Simulation summary

Calculations on Mn2BeB2 [Immm] (double counting: fixed, kelvin: 600) with PBEsol+DMFT at 600 K with a fixed double counting, paramagnetic yield an energy gap from paramagnetic DMFT of 0.0 eV, a m*/m_band (DMFT) of 2.5, a Sommerfeld constant per formula unit calculated within DMFT of 37.7 mJ/(mol K²), a largest PM-state long-lived site magnetic moment along one axis calculated with DMFT of 1.0 Bohr magnetons and a largest instantaneous local magnetic moment along one axis from DMFT of 2.13 Bohr magnetons.